Calculated properties

HfMoC (#156), (11$\bar{2}$0) surface plane, 6.3 Å thick by PBE → mean nearest-neighbour distance 2.096 angstrom, film thickness (nucleus to nucleus) 4.734 angstrom, smallest interatomic separation 1.984 angstrom
ordered Sn$_{0.5}$Ge$_{0.5}$Se$_{0.25}$S$_{1.75}$, 2D sheet by PBE+D3(BJ) (remark: doubtful) → E$_{vac}$ − E$_{CBM}$ 5.79 eV
Hf2Au (I4/mmm), (110) surface, 9.1 Å film by PBE → density of states N(E) averaged over approximately E$_F$ ± 0.2 eV 1.317 states/eV per atom
BaAg$_2$As$_2$ (#139), (100) surface plane, 9.0 Å thick by PBEsol → density of states N(E) averaged over approximately E$_F$ ± 0.2 eV 0.235 states/eV per atom